Simulation summary

1. Ni4Ti2HfSb4 (101) surface in I-42m, terminated by half a plane of Sb over Ni, from the bulk band edges: HSE06 E_vac − E_VBM 4.84 eV
2. scheelite-type potassium pertechnetate (001) surface, terminated by 2 O over KTc, from the bulk band edges: r2SCAN E_vac − E_VBM 7.97 eV
3. RuMgLa2O6 (10-11) surface in R-3, terminated by half a plane of Ru over O, from the bulk band edges: HSE06 E_vac − E_VBM 4.44 eV
4. Al2(CN2)3 in R-3c, (10-11) surface, ending in N over CN, from the bulk band edges: r2SCAN E_vac − E_VBM 7.75 eV
5. CaSr3O4 (010) surface in Cmmm, terminated by Sr2O2 over SrCaO2, from the bulk band edges: r2SCAN E_vac − E_VBM 3.64 eV
6. Ni3Sb4O6F6 (110) surface in I-43m, terminated by half a plane of Ni2F2 over Sb, from the bulk band edges: r2SCAN+U E_vac − E_VBM 6.32 eV
7. AgSbTeO6 (11-24) surface in P-31c, terminated by O over AgSbTeO4, from the bulk band edges: HSE06 E_vac − E_VBM 7.08 eV
8. palladium(II) fluoride (100) surface in Pa-3, terminated by F over Pd, from the bulk band edges: HSE06 E_vac − E_VBM 7.53 eV
9. Cu3(AsO4)2 in P-1, (100) surface, ending in half a plane of Cu over O, O, Cu, O and As, from the bulk band edges: r2SCAN E_vac − E_VBM 6.96 eV
10. Cd4TeSe3 (010) surface in Pmm2, terminated by CdSe over CdTe, from the bulk band edges: r2SCAN+rVV10 E_vac − E_VBM 5.61 eV
11. BaGe7P12 (02-21) surface in R-3, terminated by half a plane of Ge over P, from the bulk band edges: HSE06 E_vac − E_VBM 5.17 eV
12. cubic perovskite HgCsF3 (110) surface, terminated by half a plane of F over CsHgF, from the bulk band edges: HSE06 E_vac − E_VBM 7.67 eV
13. HfCa6O8 (210) surface in Fm-3m, terminated by HfO2 (out of Ca2HfO2) over O, from the bulk band edges: HSE06 E_vac − E_VBM 6.10 eV
14. Mg2CdZn2Te5 in I-4m2, (1110) surface, ending in Mg2CdZn2Te5 over Mg2CdZn2Te5, from the bulk band edges: r2SCAN+rVV10 E_vac − E_VBM 5.60 eV
15. Rb2ZrF6 in P-3m1, (0001) surface, ending in Rb over 3 F, from the bulk band edges: HSE06 E_vac − E_VBM 9.64 eV
16. RhPtCa2O6 (001) surface in C2/m, terminated by O over Rh, from the bulk band edges: r2SCAN E_vac − E_VBM 5.93 eV
17. Ir2SnS5 (001) surface in P2/m, terminated by S over Sn, from the bulk band edges: HSE06 E_vac − E_VBM 6.68 eV
18. iron(II) tantalate (001) surface in P4_2/mnm, terminated by half a plane of FeO2 over Ta, from the bulk band edges: r2SCAN+U E_vac − E_VBM 5.69 eV
19. Al7InN8 (001) surface in Cm, terminated by InAlN2 over Al2N2, from the bulk band edges: r2SCAN E_vac − E_VBM 5.55 eV
20. PbFCl-type NdSF (001) surface, terminated by S over Nd, from the bulk band edges: HSE06 (remark: 4f levels left out) E_vac − E_VBM 7.05 eV
21. Ru3Ca2O8 (110) surface in C2/m, terminated by O over O and Ca, from the bulk band edges: HSE06 E_vac − E_VBM 5.43 eV
22. rock-salt barium selenide (210) surface in Fm-3m, terminated by BaSe over BaSe, from the bulk band edges: r2SCAN+rVV10 E_vac − E_VBM 4.63 eV; vs expt.: BaSe (cubic, Fm-3m): ionisation energy 4.7 eV (298 K, photoelectric threshold)
23. ZrGe2O6 in C2/c, (110) surface, ending in GeO2 over O, from the bulk band edges: r2SCAN E_vac − E_VBM 8.30 eV
24. gadolinium oxyorthosilicate (20-1) surface in C2/c, terminated by O over O, from the bulk band edges: HSE06 E_vac − E_VBM 7.26 eV